At the r2SCAN meta-GGA level, Sc5SbSe4 in #166 shows a formation energy of -1.66 eV atom⁻¹. According to r2SCAN meta-GGA, YMgZn2 in Fm-3m has a formation energy of -0.37 eV atom⁻¹.